DFT results

crystal & case & theory & remark & shortest bond length of the Al atom, to O [Å] & Bader charge on Al [e] \\
\hline
Al substituting for N in a stack of amorphous Ta$_{2}$O$_{5}$ sandwiched between TiN(001) electrodes, with 5.2 nm⁻² of excess O & 1.5 Å from the outermost electrode plane at interface 1, site bonded to 5 Ti, 8.6×10¹³ cm⁻² & DFT-r2SCAN & one site in one model; the defect moves or rebonds away from this site & 1.810 & 1.72 \\